First-principles data

vdW-DF-cx predicts that VTaSe4 (#187) (ferromagnetic (0001) sheets with alternating magnetization) has a density of states N(E) averaged over approximately EF ± 0.4 eV of 0.562 states/eV per atom and a maximum local spin moment of 0.889 μB. HSE06 predicts that CZTSe (#121) has a theoretical Eg of 0.48 eV. Measurements on Cu2ZnSnSe4 (kesterite, I-4) find a band gap of 1.0 eV (approximate value). MACE-MPA-0 (machine-learned potential) predicts that GaCu (#156) has a formation enthalpy of 0.02 eV atom⁻¹. HSE06 gives LiBaP (#189) ((0001) in-plane biaxial strain of +2.4%) a theoretical Eg of 1.34 eV. PBE+SOC predicts that PtNiGe2 (#26) has a density of states N(E) averaged over approximately EF ± 0.2 eV of 0.280 states/eV per atom. LDA gives W2TiGeSi5 (#107) ((001) in-plane biaxial strain of +1%) a density of states N(E) averaged over approximately EF ± 0.2 eV of 0.245 states/eV per atom. PET-OMAD-S (machine-learned potential) gives In2GaN3 (#164) ((10-10) in-plane biaxial strain of +0.75%) a V/N of 11.6 A^3/atom. PET-OMat-S (machine-learned potential) predicts that ScPb2SbO6 (#123) (P4/mmm ordered phase, 33% dissimilar pairs) has a V/N of 13.8 A^3/atom.